Simulation summary

At the r²SCAN+rVV10 level, W(NtBu)2(NMe2)2 adsorbed on α-cristobalite SiO2(101) with 4.9 Si-CH3 per nm² (coverage 0.61 × 10¹⁴ cm⁻², molecular state) shows a smallest interatomic distance between non-bonded adsorbate W and surface H atoms of 3.49 Å.